First-principles data

Q: What does r²SCAN+rVV10 give for a (10$\bar{1}$0) slab of Ti-Co-Ga compound Ti$_2$Co$_3$Ga [P$\bar{3}$m1] (10.6 Å film) (remark: doubtful)?
A: The density of states within about 0.2 eV of the Fermi level is 0.437 states/eV per atom, the spin polarisation near the Fermi level is 48.22 % and the largest spin moment on one atom is 1.546 μB.

Q: What does HSE06 give for the Mg-Hf-Ir compound MgHf$_2$Ir$_3$ [P4/mmm] (remark: doubtful)?
A: The density of states within about 0.2 eV of the Fermi level is 0.288 states/eV per atom.

Q: What does MS-PBEl give for the (110) surface of WMoSi2 [P4mm] (6.7 Å film) (remark: doubtful)?
A: The density of states within about 0.2 eV of the Fermi level is 0.545 states/eV per atom.

Q: What does LDA give for the (100) surface of Sc3Pd2 [P4/mbm] (10.9 Å film)?
A: The density of states within about 0.2 eV of the Fermi level is 1.180 states/eV per atom.

Task: estimate the PBEsol result for a (10$\bar{1}$0) slab of Pd-In compound Pd$_3$In [P6$_3$/mmc] (9.8 Å film) (remark: doubtful).
Answer: density of states within about 0.2 eV of the Fermi level 0.785 states/eV per atom

Q: What does vdW-DF-cx give for a (010) slab of barium silicide (BaSi) [Pnma] (10.2 Å film)?
A: The density of states within about 0.2 eV of the Fermi level is 0.878 states/eV per atom.

Task: estimate the optB88-vdW result for a (100)-oriented film of Sr-Sc-In compound SrScIn (about 7 Å thick (on the ordered crystal's own axes), with Al for the outermost In).
Answer: density of states within about 0.2 eV of the Fermi level 1.023 states/eV per atom

Task: estimate the PBEsol result for a (110) slab of Sc-Au-Al compound Sc$_5$AuAl$_4$ [P4/mmm] (7.1 Å film).
Answer: density of states within about 0.2 eV of the Fermi level 1.057 states/eV per atom

Task: estimate the r2SCAN result for the (100) surface of CrRu2 [C2/m] (4.6 Å film).
Answer: density of states within about 0.2 eV of the Fermi level 1.170 states/eV per atom

Task: estimate the r2SCAN result for the cementite-type Cr$_3$C(001) surface (11.2 Å film).
Answer: density of states within about 0.2 eV of the Fermi level 0.725 states/eV per atom

Task: estimate the HSE06 result for the (100) surface of LaYSbO2 [I4mm] (3.9 Å film).
Answer: density of states within about 0.2 eV of the Fermi level 0.352 states/eV per atom

Q: What does HSEsol give for a (001)-oriented film of Ir-Rh compound Ir$_2$Rh (about 11 Å thick, with Co for the outermost Rh)?
A: The density of states within about 0.2 eV of the Fermi level is 0.789 states/eV per atom, the spin polarisation near the Fermi level is 1.37 % and the largest spin moment on one atom is 2.289 μB.

Task: estimate the LDA result for a (010)-oriented film of calcium yttrium telluride (CaY$_2$Te$_3$) (about 9 Å thick).
Answer: density of states within about 0.2 eV of the Fermi level 0.492 states/eV per atom

Q: What does HSE06 give for a (100) slab of yttrium palladium germanide (Y$_2$PdGe$_2$) [P4/mbm] (10.1 Å film)?
A: The density of states within about 0.2 eV of the Fermi level is 0.428 states/eV per atom.

Q: What does r²SCAN+SOC give for a (001) slab of platinum copper antimonide (Pt$_6$Cu$_5$Sb) [Immm] (5.9 Å film)?
A: The density of states within about 0.2 eV of the Fermi level is 0.516 states/eV per atom.

Task: estimate the HSE06 result for the (001) surface of BaPtGa [P213] (10.2 Å film).
Answer: density of states within about 0.2 eV of the Fermi level 0.388 states/eV per atom